First-principles data

Crystal & Symmetry & Case & Method & Remark & Relative enthalpy ΔH (vs. trigonal-prismatic 2H) [meV per atom] \\
\hline
niobium disulfide & R3m & 8 GPa & rVV10 & doubtful: it includes the strain energy of another functional's geometry & -8.11 \\